1. organosilicate glass (SiCOH) with CH2 as a quarter of its bridges (modelled as Si32C16O48H32), reaction Si-O + HBr → Si-Br + H-O of one molecule with one Si-O bond, at one 1.62 Å bond picked as typical, with the attacked Si bonded to 4 O, and the leaving O to 2 Si at an angle of 136° to the bond: rev-vdW-DF2 on r2SCAN+rVV10 geometries (remark: barely checked against measurements; the glass is a bond-switching model; probably about 0.2 eV too low, to judge by coupled cluster on molecules; the attacked bond doesn't fully break) energy of the activated complex relative to the free gas and the bare glass 1.37 eV, activation barrier ΔE‡ referenced to the molecule's most stable precursor state at the bond 0.97 eV
2. amorphous Ga-Zn-O with Ga:Zn = 5:1, O atom (bonded to 2 Ga and 1 Zn; 3.88 Å from the defect) at an O vacancy holding one H (charge -1; as H on metal; the missing O was bonded to 2 Ga and 2 Zn; nearest metals Ga at 1.4 Å, Ga at 1.7 Å, Ga at 2.1 Å, Ga at 3.0 Å and Ga at 3.6 Å): r2SCAN (remark: such values missed their lab check; a learned potential made the glass; metals trap two of the electrons, and in HSE06 such forms are almost never as stable as charge +1; the sign means little, as η is near 1) ¹⁷O QCC (C_Q) -4.08 MHz, quadrupolar asymmetry parameter ηQ 0.97